the gas-phase transition state of PtF6 + SiH3N(CH3)2 -> Pt(N(CH3)2)F5 + SiH3F (ligand exchange) (triplet path, step 2 of 2) was studied in ωB97X-D3(BJ), where its absolute value of the imaginary frequency equals 310 cm⁻¹, its internuclear distance R(F–N) of the additional bond between the two reactant fragments equals 2.15 Å, its F–N Mayer BO (additional inter-reactant bond) equals 0.12, its internuclear distance R(F–Si) of the additional bond between the two reactant fragments equals 2.35 Å, its F–Si Mayer BO (additional inter-reactant bond) equals 0.19 and its net Hirshfeld charge on the first reactant moiety equals -0.68 e.
the transition state of the gas-phase ligand exchange NiCl2 + Si(CH3)3(N(CH3)2) → Ni(N(CH3)2)Cl + SiCl(CH3)3 (triplet path) was studied in ωB97X-D3(BJ), where its absolute value of the imaginary frequency equals 161 cm⁻¹, its net Hirshfeld charge on the first reactant moiety equals -0.07 e and its total spin population on the atoms of the first reactant equals 1.79.
the Pt(CH3)Cl(CO)2 + Al(CH3)3 → Pt(CH3)2(CO)2 + Al(CH3)2Cl TS (ligand exchange, gas phase) (singlet path) was studied in ωB97X-D3(BJ), where its absolute value of the imaginary frequency equals 130 cm⁻¹ and its net Hirshfeld charge on the first reactant moiety equals 0.27 e.
the gas-phase protonolysis TS for RuCl2(CO)3 + HI → RuClI(CO)3 + HCl (singlet path) was studied in ωB97X-D3(BJ), where its absolute value of the imaginary frequency equals 281 cm⁻¹ and its net Hirshfeld charge on the first reactant moiety equals -0.16 e.
the transition state of the gas-phase protolysis Ti(CH3CH(CH3)O)4 + HCOOH → Ti(CH3CH(CH3)O)3(HCOO) + CH3CH(CH3)OH (singlet path) was studied in ωB97X-D3(BJ), where its absolute value of the imaginary frequency equals 258 cm⁻¹ and its net Hirshfeld charge on the first reactant moiety equals 0.04 e.